| Compound | Symmetry | Case | Functional | Remark | Result |
|---|---|---|---|---|---|
| gaseous SnHMe | - | name: hydrido(methyl)tin | G0W0@ωB97X-D3(BJ)//ωB97X-D3(BJ) | - | E_B of occupied level 1 (numbered from the HOMO, degenerate levels grouped) 8.4 eV |
| bare θ-TaN(0001), ending in Ta | - | F atom (in F4Mo; bonded to Mo, and to Ta of the surface; one of 2 alike) of reacted MoF6 (split into F4Mo (on Ta) and 2 × F (on Ta)), surface coverage 1.12 nm⁻² | RPBE ΔSCF on r2SCAN+rVV10 geometries | not checked against measurements; the surface is metastable, as it has a lower form; other products may be lower | F 1s binding energy shift relative to F bonded to Mo in gas-phase MoF6 (work function of the adsorbate-free surface added) -2.97 eV |
| bare rutile GeO2(110) | - | etch step *OH + *OH → *O + H2O(g) (H2O forming from OH and a neighbouring OH; once the site has reacted with 2 HF), 1.07 nm² cell | RPBE//r2SCAN+rVV10 | not checked against measurements; a better way to the gas may need less; sensitive to the slab's thickness | E_des of the gaseous product 1.01 eV |
| the second transition state in the aqueous cleavage of the Ge-Ge bond of GeH-Ge at a corner of a ten-atom cage cut from germanium and capped with H, as on a (111) face (a cluster model of germanium) by F⁻ | - | 3 further explicit waters, etchant at 1 mol/L, direct path with no adduct; at this point: Ge-O forms and H transfer | ωB97M-V/SMD//B3LYP-D4 | - | IAO charge on the central Ge atom 0.59 e; IAO atomic charge on the departing Ge atom -0.12 e; Ge-O Wiberg bond order (forming bond) 0.37 |
| a-In–Ga–Zn–O with cation ratio In:Ga:Zn = 3:1:1 | - | In atom (bonded to 6 O; 2.60 Å from the defect) at interstitial H (charge +1; as a hydroxyl; nearest metals In at 2.6 Å, Ga at 2.7 Å, In at 2.7 Å, In at 2.9 Å and In at 3.0 Å) | r2SCAN | such values missed their lab check, which had only other elements; a learned potential made the glass | ¹¹⁵In C_Q -180 MHz; asymmetry η_Q of the quadrupole coupling tensor 0.72 |
| hydroxylated monoclinic HfO2 (001) facet with 7.6 μ-OH groups per nm² | - | N atom (in C3H8HfN; bonded to 2 C and Hf) of the adsorbed product of the step O-H* + (O)2Hf(NEtMe)2* → (O)3Hf(NEtMe)* + HNEtMe (earlier: Hf(NEtMe)4 binds at O-H and loses NEtMe as HNEtMe, then the grafted group loses NEtMe as HNEtMe to another O-H), surface coverage 0.95 nm⁻² | PBEsol ΔSCF on r2SCAN+rVV10 geometries | its lab check passed, but had no case like this; the product may have lower forms | E_B(N 1s) (adsorbate-free surface E_vac = 0, calibrated to one experimental line) 402.86 eV |
| Ru | P63/mmc | randomly placed Ta atoms on Ru sites, 12.0 per 100 lattice sites | r2SCAN on PBEsol geometries | - | estimated relative weight of Ru states in the Fermi-level PDOS 91 %; estimated relative weight of Ta states in the Fermi-level PDOS 9 % |
| a Si vacancy near the interface of SiO2 on 4H-SiC(11-20) | - | 3.8 Å into the 4H-SiC from interface 1, at a site bonded to 4 C, Fermi level at the VBM of 4H-SiC, against Si | HSE06 | one site in one model; not checked against measurements | formation energy of the -1 charge state 9.41 eV; formation energy of the -2 charge state 11.81 eV; formation energy of the -3 charge state 14.70 eV; formation energy of the -4 charge state 18.11 eV |
| an O vacancy near the interface of HfO2/SiO2 on Si(110) | - | 0.9 Å into the amorphous HfO2 from interface 2, the first interface of SiO2 with HfO2, total charge +1, reaction: H in the O vacancy → the vacancy + H on a nearby anion | r2SCAN | one path at one site in one model; the products have a lower arrangement; only H's modes are counted; not checked against measurements | ZPE correction to the forward barrier (H) -0.042 eV; zero-point vibrational energy (ZPVE) correction to the forward barrier height, deuterium case -0.030 eV; ΔE_ZPE,rev (H) -0.157 eV; ZPE(transition state) − ZPE(final state) for deuterium -0.111 eV; ZPE correction to the reaction energy (H) 0.115 eV; ZPE(final state) − ZPE(initial state), D isotope 0.082 eV |
| Ni solute at the Σ3 (111)[1-10] STGB in fcc Al | - | A = 0.83 nm² per solute | PBEsol | only its sign in r2SCAN was checked against measurements; may depend on the cell's size | effect of solute on work of separation, per solute atom, Rice-Wang (positive = cohesion-enhancing, negative = embrittling), without solute rearrangement to other surface sites 0.26 eV |
| amorphous In-Ga oxide (In:Ga = 2:1) | - | O atom (bonded to 2 In and 1 Ga; 3.20 Å from the defect) at interstitial H (charge -1; as H on metal; nearest metals In at 1.9 Å, In at 2.0 Å, In at 2.3 Å, Ga at 3.2 Å and In at 3.3 Å) | LAK on r2SCAN geometries | such values missed their lab check; a learned potential made the glass; usually not the lowest form at this charge | ¹⁷O NMR quadrupolar coupling parameter C_Q 5.27 MHz |
| the reaction Cu(CH3)* → Cu* + CH3* on Al/Cu-terminated θ-CuAl2(101) | - | - | harmonic transition-state theory on RPBE//rev-vdW-DF2 | - | log10(k_f/s⁻¹) at 200 °C 12.8; log10(k_f/s⁻¹) at 300 °C 12.8; log10(k_f/s⁻¹) at 400 °C 12.8; log10 of the reverse rate constant in s⁻¹ at 300 °C, per site at unit coverages 9.4 |
| 4H-SiC(0001) with a monolayer of H (one on each outermost Si atom) | - | etch step (*C)Si(OH)3 + H2O(g) → *CH + Si(OH)4(g) (H2O breaking the last Si-C back bond; once the site has reacted with 2 H2O), in-plane cell area of 0.98 nm² | HSE06-D3(BJ)//r2SCAN+rVV10 | not checked against measurements; may include the relief of strain in an etched pit; on the hexagonally stacked one of this polytype's two terraces | ΔE (separated reactants → separated products) -2.64 eV; reaction energy before product desorption (relative to isolated reactants) -3.24 eV; E_des of the gaseous product 0.60 eV |
| trivalent Si center back-bonded to two Si atoms and one O atom near the Si(001)/HfO2 interface | - | 0.4 Å into the Si from interface 1, the upper (001) face of Si against HfO2, total charge 0, reaction: Si-H + H′2 → Si-H′ + HH′ | RPBE | one path at one site in one model; the products have a lower arrangement; the same calculation in HSE06 missed its lab check | E_final − [E(isolated neutral passivated site) + E(H2, gas)] 0.64 eV |
| GaAs (gallium monoarsenide) | F-43m | Se_As substitutional defect at a 30° Shockley partial with As core, Burgers vector 1/6⟨112⟩, line along ⟨110⟩, glide plane (111), core structure: glide set, with its core atoms paired along the line, one defect per 16.0 Å of line | dielectric-dependent r2SCAN hybrid on r2SCAN geometries | the same calculation in r2SCAN missed its lab check in Si; includes the potential of a charged line, which depends on the cell | defect–dislocation interaction energy at E_F = E_g/2 above the VBM, attraction counted as positive, charge -1 at the core and +1 in bulk 0.72 eV |
| monoclinic zirconium(IV) oxide | P2_1/c | N substitutional on O paired with a Sr substitutional on Zr, charge -1, on the O site with 3 Zr at 2.05 to 2.16 Å, atom: Zr with 6 O at 1.97 to 2.42 Å and 1 N at 2.13 Å, 2.1 Å from the defect | r2SCAN | - | ground-state partial charge on zirconium from Bader analysis 2.56 e; change in Zr Bader charge relative to the perfect crystal -0.10 e |
| Be (beryllium) | P6_3/mmc | sheared along [2-1-10] on (0001), cell otherwise free to relax | r2SCAN | - | volumetric strain at a shear strain of 17.5% 0.7 %; volumetric strain at a shear strain of 19.2% 0.9 %; volumetric strain at a shear strain of 21% 1.1 % |
| GaP (gallium monophosphide) | - | Zn substitutional on Ga paired with the H interstitial, charge -1, spin 1/2, about Cs symmetry, nucleus: H with 1 P at 1.51 Å, part of the defect, 4.08 Å from the atom with the most spin | PBEsol on HSE06 geometries | this charge is never the stable one | ¹H isotropic hyperfine coupling constant 324 MHz; ¹H dipolar hyperfine coupling T (A∥ = a_iso + 2T) 1.27 MHz; net spin within the atom's Voronoi cell 0.179 electrons |
| rutile tin(IV) oxide | P4_2/mnm | Hg substitutional on Sn, charge +1, spin 1/2, about C2h symmetry, nucleus: Sn with 6 O at 2.03 to 2.09 Å, 2.03 Å from the atom with the most spin, mean of 2 alike | HSE06 | the isotropic part lacks core polarization | A(¹¹⁹Sn) principal value (smallest in magnitude) 183 MHz; intermediate-magnitude principal component of the tin-119 hyperfine interaction 187 MHz; A(¹¹⁹Sn) principal value (largest in magnitude) 191 MHz |
| reaction of Mo(CH3O)2Cl3 with CH3OH to form Mo(CH3O)3Cl2 and HCl in the gas phase | - | - | transition-state theory with Eckart tunneling on ωB97M-V//ωB97X-D3(BJ) | this method missed its lab check on rates; overstated, as the saddle lies below the reactants | log10 k at 100 °C (high-pressure limit, k in cm³ molecule⁻¹ s⁻¹) -13.3; log10 k at 200 °C (high-pressure limit, k in cm³ molecule⁻¹ s⁻¹) -13.7; log10 k at 300 °C (high-pressure limit, k in cm³ molecule⁻¹ s⁻¹) -13.8; log10 k at 400 °C (high-pressure limit, k in cm³ molecule⁻¹ s⁻¹) -13.9 |
| CH3CH2CH3(a) → CH3CHCH3(a) + H(a) on the Al-terminated (100) face of NiAl | - | - | optB88-vdW//rev-vdW-DF2 | not checked against measurements | energy change of the surface reaction, each species adsorbed on its own -0.61 eV |
| Be at the Σ3 (111)[1-10] symmetric tilt grain boundary in fcc Cu | - | one solute atom per 0.66 nm² | r2SCAN | not checked against measurements | E_seg^FS (substitutional site in bulk Cu → most stable site on either fracture surface, negative = bound) 0.00 eV |
| adsorbate-free Pd (111) facet | - | Ru atom (bonded to 7 C, and to 3 Pd of the surface) of intact adsorbed Ru(EtCp)2, surface coverage 0.95 nm⁻² | r2SCAN ΔSCF on r2SCAN+rVV10 geometries | its lab check passed, but had no case like this; partly dissociated, with a bond stretched by over 18%; its calibration, in a metal, may not carry over; less sure for a transition metal in a compound | Ru 3d5/2 BE (vs. E_F, one-point calibration to experiment) 279.80 eV |
| reaction Sc(Me-amd)3* → Sc(CH3NC(CH3)NCH2)(Me-amd)2* + H* on Al/Sc-terminated Al3Sc(111) precovered with 3.4 C2H5 per nm² | - | 2.03 nm² cell, Me-amd: N,N'-dimethylacetamidinate | RPBE//rev-vdW-DF2 | - | transition-state energy relative to the gas-phase reactant 3.78 eV; change in apparent activation energy relative to the clean surface, both measured from the gas phase 2.38 eV |
| shorted metal-ferroelectric-metal structure of Pca2_1 ZrO2(111) with Ru(0001) as top and bottom electrodes | - | 6 cation planes thick, hcp Ru strained to fit the film, abrupt single-domain model, polarization counted from cubic fluorite, with 1/2 O added and 1/2 H added for each outermost cation at its top interface, polarized away from the top interface | LDA on r2SCAN+rVV10 geometries | not checked against measurements | top-interface n-type SBH change from its stoichiometric value 0.30 eV |
| reaction 2 MoOCl4(g) + B2H6(g) → Mo(s) + MoO2Cl2(g) + 2 BCl3(g) + 3 H2(g) | - | - | CCSD(T) with measured sublimation enthalpies | - | ΔH_r at 298 K -3.95 eV |
| Si3N4 (amorphous, with F and NH, rearranged) | - | one impact of a neutral 25 eV He atom, normal incidence, impact parameter 1.77 Å to H (0.7 Å above the top) and 1.30 Å to N (at the top), slab at 0 K, depths below the host's highest atom, negative above it | r2SCAN molecular dynamics | one trajectory, not a mean; a learned potential made the glass | E_kin of the slab at 111.1 fs 5.03 eV |
| gaseous CrO2(NMe2)2 | - | name: bis(dimethylamido)dioxochromium | binary-encounter-Bethe (BEB) theory on G0W0 levels//ωB97X-D3(BJ) | not checked against measurements | total ionization cross section at an incident electron energy of 70 eV 23.4 Å²; total ionization cross section at an incident electron energy of 100 eV 23.3 Å²; total ionization cross section at an incident electron energy of 200 eV 19.2 Å²; total ionization cross section at an incident electron energy of 500 eV 11.6 Å²; total ionization cross section at an incident electron energy of 1000 eV 7.14 Å² |
| PbZrO3 | Pbam | interstitial Ru | r2SCAN | this charge state isn't settled | nearest-neighbor Ru-O distance (charge state +4) 1.91 Å |
| amorphous Ga-Zn oxide (Ga:Zn = 1:5) | - | O atom (bonded to 4 Zn; 3.28 Å from the defect) at interstitial H (charge -1; as H on metal; nearest metals Zn at 1.7 Å, Ga at 1.8 Å, Zn at 2.2 Å, Zn at 3.0 Å and Zn at 3.1 Å) | r2SCAN | such values missed their lab check; a learned potential made the glass; usually not the lowest form at this charge; the sign means little, as η is near 1 | ¹⁷O NMR quadrupolar coupling parameter C_Q -2.09 MHz; asymmetry η_Q of the quadrupole coupling tensor 0.95 |
| first transition state in the aqueous cleavage of the Si-O bond of Si(OH)2-O in the ring Si(OH)2O(SiH2O)3 (a cluster model of SiO2) by HF2⁻ with NH4⁺ | - | 3 further explicit waters, etchant at 1 mol/L, its parts already together, associative path; at this point: Si-F forms and H transfer | B3LYP-D4/C-PCM | - | Si-O bond distance (bond to the leaving group) 1.634 Å; magnitude of the imaginary vibrational frequency 144 cm^-1; Si-F distance (forming bond) 2.251 Å; angle θ between the incipient bond and the bond to the leaving group (LG) 81 ° |
| reaction RhCl(CO)2* → RhCl(CO)* + CO* on Si-terminated MnP-type RhSi(011) (axes b < a < c) precovered with 12.6 H per nm² | - | A = 1.58 nm² | optB88-vdW//rev-vdW-DF2 | the same calculation in rev-vdW-DF2 missed its lab check on clean surfaces' barriers; the barrier may be too high, as the path starts above the reactants' lowest state; the saddle has no imaginary mode on a rigid slab; the layer rearranges into a higher form than its reference, and a lower one may exist | transition-state energy relative to the gas-phase reactant -0.91 eV; change in apparent activation energy relative to the clean surface, both measured from the gas phase 2.14 eV |